Calculations on the reaction Ti(N(CH3)2)2NCl* → Ti(N(CH3)2)2Cl* + N* on N/Ti-terminated TiN(100) with rev-vdW-DF2 yield a Ti-N bond length in the transition state (breaking bond) of 2.66 angstrom, a magnitude of the TS imaginary frequency with the slab atoms held fixed of 23 cm⁻¹, a transition-state net Bader charge of the adsorbate of -1.04 e and a zero-point vibrational energy correction to the forward reaction barrier of -0.05 eV.
Calculations on the reaction Ti(N(CH3)2)3(Cp)* → Ti(N(CH3)2)2(Cp)* + N(CH3)2* on Si-terminated C49-TiSi2(021) (axes a < c < b) with rev-vdW-DF2 yield a Ti-N bond length in the transition state (breaking bond) of 3.08 angstrom, a magnitude of the TS imaginary frequency with the slab atoms held fixed of 45 cm⁻¹, a transition-state net Bader charge of the adsorbate of -0.68 e and a zero-point vibrational energy correction to the forward reaction barrier of 0.05 eV.
With rev-vdW-DF2, we obtain for the reaction Ti(N(CH3)2)4* + H* → Ti(N(CH3)2)3* + HN(CH3)2* on Al-terminated γ-TiAl(110) (remark: a lower path, on which other bonds change too, may exist) a Ti-N bond length in the transition state (breaking bond) of 3.78 angstrom, a N–H distance in the transition state, forming bond of 1.51 angstrom, a magnitude of the TS imaginary frequency with the slab atoms held fixed of 1220 cm⁻¹, a transition-state net Bader charge of the adsorbate of -1.07 e and a zero-point vibrational energy correction to the forward reaction barrier of -0.09 eV.
Calculations on the reaction Ti(CH3NCH2)(N(CH3)2)* → Ti(N(CH3)2)* + CH3NCH2* on Si-terminated TiSi(210) (axes b < c < a) with rev-vdW-DF2 (remark: the saddle has no imaginary mode on a rigid slab) yield a Ti-N bond length in the transition state (breaking bond) of 3.58 angstrom, a transition-state net Bader charge of the adsorbate of -0.60 e and a zero-point vibrational energy correction to the forward reaction barrier of 0.00 eV.